First-principles data

C on Ga's site at the As core of the 30° Shockley partial in GaAs (F-43m) (Burgers vector 1/6⟨112⟩, line along ⟨110⟩, glide plane (111), core structure: glide set, with its core atoms paired along the line, one defect per 16.0 Å of line) was studied in DFT-r2SCAN, where its distance from C to its nearest atom (in the bulk, charge +1) equals 2.11 Å and its Löwdin charge of C (in the bulk, charge +1) equals -0.46 e.